[r²SCAN] P at the coincidence-site-lattice interface Cu(111)/bcc Ta(110), replacing one Cu atom 1.4 Å from the interface, one solute per 0.78 nm², 14:10 commensurate surface cells, twist angle 10.2°, in-plane strains of 3.1% and -2.7% in Ta (remark: not checked against measurements; an idealized interface, with no sites tried inside the Ta): segregation energy from a substitutional site in bulk Cu (negative if bound) = -0.76 eV
[RPBE] Al at the coincidence interface of Cu(111) with Si-terminated 3C-SiC(111), one solute atom per 0.72 nm², matched at 13:9 surface cells, rotated by 13.9°, SiC strained by -1.4% and -1.4% (remark: not checked against measurements; an idealized interface, with no sites tried inside the SiC): segregation energy from a substitutional site in bulk Cu (negative if bound) (most stable site) = 0.00 eV
[PBEsol] Al impurity at the Σ5 (210)[001] symmetric tilt grain boundary in face-centered cubic Cu, 1 solute atom per 0.86 nm² (remark: the same calculation in r2SCAN missed its lab check): segregation energy from a substitutional site in bulk Cu (negative if bound) (most stable site) = -0.20 eV
[r²SCAN] Zn at the coincidence interface of Cu(111) with Ta-terminated WC-type TaN(0001), most stable interstitial site, one solute atom per 0.66 nm², matched at 4:3 surface cells, rotated by 30°, TaN strained by -0.6% and -0.6% (remark: not checked against measurements; an idealized interface, with no sites tried inside the TaN): segregation energy from a substitutional site in bulk Cu (negative if bound) = 0.81 eV
[RPBE+D4] S at the CSL interface of Cu(111) with two graphene layers, 0.66 nm² per solute atom, 12:13 coincidence of surface unit cells, 16.1° in-plane rotation, strain in graphene of -1.5% and -1.5% (remark: not checked against measurements; an idealized interface, with no sites tried inside the graphene): segregation energy from a substitutional site in bulk Cu (negative if bound) (most stable site) = -1.45 eV
[r²SCAN] interfacial Co in the Cu(111)/Si3N4(0001) coincidence interface (beta polymorph of Si3N4), on the most open Cu position, 1 solute per 0.50 nm², 9:1 surface-cell ratio, 0° in-plane rotation, Si3N4 under -0.3% and -0.3% strain (remark: not checked against measurements; an idealized interface, with no sites tried inside the Si3N4): segregation energy from a substitutional site in bulk Cu (negative if bound) = 0.11 eV
[r²SCAN] interfacial Ag in the Cu(111)/Al2O3(0001) coincidence interface (alpha polymorph of Al2O3, Al-terminated), solute at an Cu site, 1.4 Å from the interface plane, 0.72 nm² of interface per solute atom, matching 13:4 surface unit cells, rotated 13.9°, Al2O3 at -4.2% and -4.2% strain (remark: not checked against measurements; an idealized interface, with no sites tried inside the Al2O3; the cell's two interfaces act on each other across the thin layer): segregation energy from a substitutional site in bulk Cu (negative if bound) = -0.43 eV
[PBEsol] interfacial Zr in the Cu(111)/N-TiN(111) coincidence interface (N-terminated TiN), 0.66 nm² of interface per solute atom, surface cell ratio 4:3, relative rotation 30°, residual TiN strain -2.4% / -2.4% (remark: not checked against measurements; an idealized interface, with no sites tried inside the TiN; the two sides sheared, so it depends on the coverage): segregation energy from a substitutional site in bulk Cu (negative if bound) (most stable site) = -2.76 eV
[PBEsol] S at the Cu(111)/Ti(0001) coincidence interface, Γ = 1/0.66 atoms/nm², 4:3 interface supercell, twisted by 30°, Ti lattice strained -0.6% and -0.6% (remark: not checked against measurements; an idealized interface, with no sites tried inside the Ti): segregation energy from a substitutional site in bulk Cu (negative if bound) (most stable site) = -1.16 eV
[RPBE] sulfur segregated at the Cu(111)∥N-terminated wz-AlN(000-1) coincidence interface, 0.72 nm² of interface per solute atom, surface cell ratio 13:9, relative rotation 13.9°, residual AlN strain -2.2% / -2.2% (remark: not checked against measurements; an idealized interface, with no sites tried inside the AlN): segregation energy from a substitutional site in bulk Cu (negative if bound) (most stable site) = -1.10 eV
[r2SCAN+rVV10] Sn at the Cu(111)/h-BN interface (coherent, 2 BN layers), on the most open Cu position, 1 solute per 0.66 nm², 1:1 surface-cell ratio, 0° in-plane rotation, BN under 0.7% and 0.7% strain (remark: not checked against measurements; an idealized interface, with no sites tried inside the BN): segregation energy from a substitutional site in bulk Cu (negative if bound) = -1.11 eV
[PBEsol] Pd at the Cu(111)/α-quartz SiO2(0001) coincidence interface with O-terminated SiO2, 0.66 nm² of interface per solute atom, surface cell ratio 4:1, relative rotation 0°, residual SiO2 strain 2.8% / 2.8% (remark: not checked against measurements; an idealized interface, with no sites tried inside the SiO2): segregation energy from a substitutional site in bulk Cu (negative if bound) (most stable site) = 0.07 eV